{"compound": "Sc3FeC4", "space_group": "Immm, no. 71", "method": "r²SCAN", "magnetic moment [μ_B/atom]": 0.00}
{"compound": "MgGa2O2", "space_group": "P21/m, no. 11", "method": "r²SCAN", "magnetic moment [μ_B/atom]": 0.00}
{"compound": "BaZnTi2N4", "space_group": "P213, no. 198", "method": "r2SCAN+rVV10", "magnetic moment [μ_B/atom]": 0.00}
{"compound": "Sr2Fe3RuSi4", "space_group": "P4/nmm, no. 129", "method": "r²SCAN", "magnetic moment [μ_B/atom]": 0.00}
{"compound": "K4CuSb3", "space_group": "P21", "method": "r²SCAN", "magnetic moment [μ_B/atom]": 0.00}
{"compound": "AgGa4P3Se2", "space_group": "P1", "method": "r2SCAN+rVV10", "magnetic moment [μ_B/atom]": 0.00}
{"compound": "SrTh2H6", "space_group": "P4/nmm, no. 129", "method": "r²SCAN", "magnetic moment [μ_B/atom]": 0.00}
{"compound": "La2TiAu4O2", "space_group": "Cmcm, no. 63", "method": "r²SCAN", "magnetic moment [μ_B/atom]": 0.00}
{"compound": "Ti3Cr3GaGe2", "space_group": "P-62m", "method": "r²SCAN", "magnetic moment [μ_B/atom]": 0.52}
{"compound": "MgBeZrSiN4", "space_group": "Pc, no. 7", "method": "r²SCAN", "magnetic moment [μ_B/atom]": 0.00}
{"compound": "TaAu2", "space_group": "P4/nmm, no. 129", "method": "r²SCAN", "magnetic moment [μ_B/atom]": 0.00}
{"compound": "NaSr4Ru3O12", "space_group": "P21/c, no. 14", "method": "r²SCAN", "remark": "the magnetic order is undecided", "magnetic moment [μ_B/atom]": 0.15}
{"compound": "Cu4ZrTi2O8", "space_group": "P2/m, no. 10", "method": "r²SCAN", "magnetic moment [μ_B/atom]": 0.00}
{"compound": "CaAg4O3", "space_group": "P63/mmc", "method": "r²SCAN", "remark": "the magnetic order is undecided", "magnetic moment [μ_B/atom]": 0.04}
{"compound": "Cu3CdSbS5", "space_group": "Pm", "method": "r2SCAN+rVV10", "magnetic moment [μ_B/atom]": 0.00}
{"compound": "Pr2Cd6O8(O2)", "space_group": "P-1, no. 2", "method": "r²SCAN", "remark": "4f moments left out", "magnetic moment [μ_B/atom]": 0.00}
{"compound": "Cu2ZrO4", "space_group": "I41/a, no. 88", "method": "r2SCAN+rVV10", "magnetic moment [μ_B/atom]": 0.00}
{"compound": "SrW5Si3", "space_group": "I4/mmm, no. 139", "method": "r²SCAN", "magnetic moment [μ_B/atom]": 0.00}
{"compound": "barium titanium sulfide", "space_group": "Pnma, no. 62", "method": "r2SCANh", "magnetic moment [μ_B/atom]": 0.00}
{"compound": "Ba3YN3", "space_group": "P1, no. 1", "method": "r²SCAN", "remark": "the magnetic order is undecided", "magnetic moment [μ_B/atom]": 0.01}
{"compound": "BaV2Sb2", "space_group": "P21/m, no. 11", "method": "r²SCAN", "remark": "the magnetic order is undecided", "magnetic moment [μ_B/atom]": 0.15}
{"compound": "RhAu3Sb2", "space_group": "P21/c", "method": "r2SCAN+rVV10", "magnetic moment [μ_B/atom]": 0.00}
{"compound": "monoclinic bismuth oxide", "method": "r2SCAN+rVV10", "magnetic moment [μ_B/atom]": 0.00}
{"compound": "Ca2TiReO6", "space_group": "P21/c, no. 14", "method": "r²SCAN", "magnetic moment [μ_B/atom]": 0.00}
{"compound": "V4MnFe3", "space_group": "Im-3m", "method": "r²SCAN", "magnetic moment [μ_B/atom]": 0.32}
{"compound": "Ca3IrO5", "space_group": "C2/m, no. 12", "method": "r²SCAN", "magnetic moment [μ_B/atom]": 0.00}
{"compound": "AlTiTaO6", "space_group": "P42nm, no. 102", "method": "r²SCAN", "magnetic moment [μ_B/atom]": 0.00}
{"compound": "Ga2ReN3", "space_group": "Cm, no. 8", "method": "r²SCAN", "magnetic moment [μ_B/atom]": 0.00}
{"compound": "MgMn2N2", "space_group": "P42/nmc", "method": "r²SCAN", "magnetic moment [μ_B/atom]": 0.00}
{"compound": "Li3MnSiO4(O2)", "space_group": "P21/m, no. 11", "method": "HSE06", "magnetic moment [μ_B/atom]": 0.00}
{"compound": "Hf3SbAs2", "space_group": "P63/mmc, no. 194", "method": "r²SCAN", "magnetic moment [μ_B/atom]": 0.00}
{"compound": "MgGeTeO6", "space_group": "P42nm", "method": "r2SCAN+U+rVV10", "magnetic moment [μ_B/atom]": 0.00}